At the MACE-MPA-0 (machine-learned potential) level, BeCdZnS3 [P3m1] shows a formation energy of -0.74 eV atom⁻¹. According to PET-OMAD-S+D3(BJ) (machine-learned potential), InAl5N6 [R32] has a formation energy of -1.16 eV atom⁻¹.